compound, case, method, remark, result
a-HfO2 slab with 6.7 surface OH per nm², "reaction O-H* + Hf(NMe2)4 → O-Hf(NMe2)3* + HNMe2 (Hf(NMe2)4 = tetrakis(dimethylamido)hafnium) at a full inhibitor layer of pinacolborane (bound by HBpin + H* → BC6H12O2* + H2; 3.3 per nm²), less one molecule per cell,, at a gas pressure of 10 Pa, in a 1.19 nm² simulation cell", transition-state theory on HSE06-D3(BJ)//r²SCAN+rVV10, "not checked against measurements; a surface atom is drawn up, over an unknown barrier; an unconfirmed saddle; one patch of a glass that a learned potential made; the separated products may be too high; with estimated vibrations", "log10 of the site-normalised net rate (s⁻¹) at 150 °C, parallel reactions not considered -31.0; log10 of the site-normalised net rate (s⁻¹) at 250 °C, parallel reactions not considered -26.1; log10 of the site-normalised net rate (s⁻¹) at 350 °C, parallel reactions not considered -22.7"
bare (100) face of TiN, "reaction Ru(chd)(CO)3 → C9H7O3Ru* + H* (by C-H scission, on the surface's metal atoms; Ru(chd)(CO)3 = tricarbonyl(1,3-cyclohexadiene)ruthenium) at a full inhibitor layer of ethanol (bound by EtOH → C2H5O* + ½ H2; 6.7 per nm²), at a gas pressure of 10 Pa, in a 1.78 nm² simulation cell", transition-state theory on optB88-vdW//r²SCAN+rVV10, "not checked against measurements; from a constrained structure, not a true saddle; its electronic state is in doubt; the final products' energy is unknown; with estimated vibrations", "log10 of the site-normalised net rate (s⁻¹) at 150 °C, parallel reactions not considered -37.8; log10 of the site-normalised net rate (s⁻¹) at 250 °C, parallel reactions not considered -30.9; log10 of the site-normalised net rate (s⁻¹) at 350 °C, parallel reactions not considered -26.2"
bare W(110) slab, "reaction Mo(cht)(CO)3 → C10H7MoO3* + H* (by C-H scission; Mo(cht)(CO)3 = tricarbonyl(cycloheptatriene)molybdenum) at a full inhibitor layer of aniline (bound by aniline → C6H6N* + ½ H2; 2.7 per nm²), at a gas pressure of 10 Pa, in a 1.48 nm² simulation cell", transition-state theory on r²SCAN+rVV10, "not checked against measurements; assumes that the H is carried off; from a constrained structure, not a true saddle; with estimated vibrations", "log10 of the site-normalised net rate (s⁻¹) at 150 °C, parallel reactions not considered -8.0; log10 of the site-normalised net rate (s⁻¹) at 250 °C, parallel reactions not considered -7.4; log10 of the site-normalised net rate (s⁻¹) at 350 °C, parallel reactions not considered -6.9"
α-cristobalite SiO2(101) with 4.9 Cl per nm², "reaction MoOCl4 → MoOCl4* (with its Mo=O added across a bond of the surface's Si, which opens), 1.63 nm² cell, gas at 10 Pa", transition-state theory on optB88-vdW//r²SCAN+rVV10, "r2SCAN+rVV10 missed its lab check on sticking probabilities; the product can fall back, so it assumes a further step that takes 1 s; with estimated vibrations", "log10 of the site-normalised net rate (s⁻¹) at 150 °C, parallel reactions not considered -31.0; log10 of the site-normalised net rate (s⁻¹) at 250 °C, parallel reactions not considered -27.7; log10 of the site-normalised net rate (s⁻¹) at 350 °C, parallel reactions not considered -25.4; log10 of the site-normalised net rate (s⁻¹) at 450 °C, parallel reactions not considered -23.8"